- (0001)-oriented hexagonal LaH3O3 surface [P63/m, hexagonal], t_film = 5.7 Å: evGW0@r²SCAN (remark: doubtful) calculated E_gap 7.28 eV
- (11-20)-oriented Co4 Ni3 Pt1 surface [R3m, rhombohedral], t_film = 5.1 Å: GGA-PBEsol net spin moment 1.18 μ_B/atom
- (100)-oriented Ag3 Au1 Ba3 surface [C2/m, monoclinic], t_film = 11.2 Å: r²SCAN workfunction 2.39 eV
- (11-20)-oriented Ag1 Al3 Ni2 surface [P3m1, trigonal], t_film = 6.9 Å: DFT-LDA workfunction 4.42 eV
- Al4NP3 [R3m], (11-20) surface, 9.2 Å film: HISS IP 6.29 eV
- Ru1 Ta4 [I4/m, tetragonal]: HSE calculated E_gap 0.00 eV
- orthorhombic magnesium germanium nitride, cobalt-on-germanium substitution (CoGe), on 1 of 8 sublattice sites: r²SCAN+rVV10 substitution energy 3.15 eV
- SrAg4In8 [C2/m], neutral H interstitial, 26-atom cell, from the pure elements: SevenNet-l3i5 (machine-learned potential) energy of formation 0.55 eV
- Ge2 Sc2 Se5 [Cm, monoclinic], neutral interstitial hydrogen atom (H_i), simulation box of 36 atoms: r²SCAN+SOC calculated max. energy gap near E_F 0.899 eV, calculated highest occupied to lowest unoccupied eigenvalue gap 0.000 eV
- Al1 Co1 Mo3 Nb3 [R3, rhombohedral], gold-on-cobalt substitution (AuCo), on 1 of 4 sublattice sites: GGA-PBEsol substitution energy -0.24 eV
- As2 Bi1 Sb1 [R3m, rhombohedral], tellurium-on-arsenic substitution (TeAs) (next to 3 Sb), on 1 of 14 sublattice sites: r²SCAN+D3(BJ) length of lattice vector a 4.048 angstrom, c lattice constant 23.98 angstrom, average bond length at the dopant site (3 nearest neighbors) 2.970 angstrom, volumetric strain based on volume per atom 0.983 %
- (100)-oriented Cd1 Hg4 S1 Se4 surface [I-4m2, tetragonal], t_film = 4.3 Å: DFT-LDA IP 5.59 eV
- Cu1 La1 Mg1 Zn1 [F-43m, cubic], neutral magnesium vacancy (VMg), simulation box of 32 atoms: r²SCAN+rVV10+SOC DOS near E_F (about ±0.4 eV) 0.500 states/eV per atom
- Hf4 S4 Se6 Ti1 [P3m1, trigonal], neutral hafnium vacancy (VHf) (site 4 of 4), 45-atom cell, chemical potentials of the pure elements: mBEEF (remark: doubtful: it includes the strain energy of another functional's geometry) energy of formation 7.87 eV
- CaSb [P63/mmc], (10-10) surface, 12.3 Å film: DFT-LDA (remark: doubtful: the cells may differ in a second way, such as a distortion that only some of them made, so their differences needn't come from the stated change) workfunction 3.24 eV
- Au1 Ru2 Y5 [Fmmm, orthorhombic], palladium-on-gold substitution (PdAu), on 1 of 4 sublattice sites: optB88-vdW DOS near E_F (about ±0.4 eV) 0.804 states/eV per atom
- Ba1 Mg2 Sb2 [C2/c, monoclinic], arsenic-on-antimony substitution (AsSb), on 1 of 16 sublattice sites: GGA-PBEsol length of lattice vector a 11.37 angstrom, b-axis lattice constant 8.353 angstrom, c lattice constant 8.054 angstrom, average bond length at the dopant site (4 nearest neighbors) 2.658 angstrom, volumetric strain based on volume per atom -0.913 %
- CuHg2BSe4 [I-4], Al substituting for B, 1 in 5: GGA-PBEsol substitution energy -1.81 eV
- Sn3S4Se2 [C2/m]: DFT-LDA (remark: doubtful) electron band mass 0.36 m_e
- Ag2 Cu1 Sn3 [R-3c, rhombohedral]: HSE DOS near E_F (about ±0.4 eV) 0.326 states/eV per atom, ΔE_mix vs. P63/mmc SnCu and P63/mmc SnAg 24.06 meV per atom
- Pt4CuSn [C2/m], (100) surface, 8.8 Å film: DFT-LDA (remark: doubtful: it includes the strain energy of another functional's geometry) surface energy γ 1.86 J/m²
- Nb1 Pd12 Sn3 [P4/mmm, tetragonal], germanium-on-tin substitution (GeSn) (site 2 of 2), on 1 of 6 sublattice sites: GGA-PBEsol substitution energy 0.60 eV
- (11-20)-oriented Ac1 Bi2 Li3 surface [P-3m1, trigonal], t_film = 9.5 Å: PET-MAD-S 1.6 (machine-learned potential) surface energy γ 0.63 J/m²
- HfTiAl4 [F-43m]: rVV10 DOS near E_F (about ±0.4 eV) 0.440 states/eV per atom
- RuSi4P4 [P1], Sn substituting for P (site 4 of 4), 1 in 24: MS-PBEl (remark: doubtful: it includes the strain energy of another functional's geometry) substitution energy 3.12 eV
- Ge5 Te6 [C2/m, monoclinic]: OFR2 DOS near E_F (about ±0.4 eV) 0.466 states/eV per atom
- Ca3 Pt1 Zn8 [R-3m, rhombohedral], silver-on-zinc substitution (AgZn) (6-fold site), on 1 of 32 sublattice sites: r²SCAN+SOC DOS near E_F (about ±0.4 eV) 0.410 states/eV per atom
- Ag3 Ba2 Mg1 Sn4 [P-4m2, tetragonal], neutral interstitial nitrogen atom (N_i), 30-atom cell, chemical potentials of the pure elements: PET-MAD-S 1.6 (machine-learned potential) energy of formation 0.60 eV
- Al3 Ga1 Mg2 O8 [R3m, rhombohedral], phosphorus-on-oxygen substitution (PO) (next to 3 Al and 1 Mg), on 1 of 32 sublattice sites: HSE (remark: doubtful) calculated max. energy gap near E_F 1.734 eV
- Ge1 S1 Se3 Sn1 [P3m1, trigonal]: PET-OMat-S+D3(BJ) (machine-learned potential) enthalpy of formation -0.28 eV/atom
- Al3 Ga1 N6 Sc2 [P4mm, tetragonal], calcium-on-scandium substitution (CaSc) (site 1 of 2), on 1 of 8 sublattice sites: DFT-LDA (remark: doubtful: it includes the strain energy of another functional's geometry) substitution energy 4.24 eV
- AlB2-type MgB2 [P6/mmm], As substituting for Mg, 1 in 18: r²SCAN+SOC (remark: doubtful) substitution energy 2.74 eV